r²SCAN+rVV10 run on a single Cr adatom at a B step (with a triangular microfacet) of Au(111) (remark: this method missed its lab check on metal adatoms) finished: E_ads(step foot) relative to the gas-phase atom (negative = exothermic) = -3.246 eV
PBEsol run on Co adatom at a close-packed Ag(100) step (remark: the same calculation in r2SCAN+rVV10 missed its lab check on metal adatoms) finished: E_ads(step foot) relative to the gas-phase atom (negative = exothermic) = -3.515 eV
RPBE run on single Au adatom at an A step (with a square microfacet) of Ir(111) (remark: the same calculation in r2SCAN+rVV10 missed its lab check on metal adatoms) finished: E_ads(step foot) relative to the gas-phase atom (negative = exothermic) = -3.039 eV